Simulation summary

Task: estimate the LAK on r2SCAN geometries result for molybdenum-doped β-Ga2O3 (C2/m) at a doping level of 9.5×10²⁰ cm⁻³ (2.5% of the gallium sites) (periodic array of neutral dopants, site beside 6 O, at the undoped r2SCAN lattice, no spin-orbit coupling) (remark: not checked against measurements).
Answer: computed mean energy of the second-lowest majority-spin Mo d level in the gap (above the valence band edge) 2.57 eV, computed bottom of the second-lowest majority-spin Mo d level in the gap (above the valence band edge) 2.53 eV, computed top of the second-lowest majority-spin Mo d level in the gap (above the valence band edge) 2.61 eV, filling of the second-lowest majority-spin Mo d level in the gap 100 % and share on Mo of the second-lowest majority-spin Mo d level in the gap 79 %